DFT results

4H-SiC, iron at an interstitial site, 4H polytype, charge +1, spin 3/2, about C3v symmetry, nucleus: C with 4 Si at 1.89 to 1.94 Å and 1 Fe at 2.36 Å, 2.36 Å from the atom with the most spin, mean of 3 alike
functional: r2SCAN on HSE06 geometries
remark: in a test radical the isotropic part was over 25% off the all-electron value
¹³C Fermi contact term a: 13.7 MHz
b(¹³C) (where A∥ = a + 2b): 2.42 MHz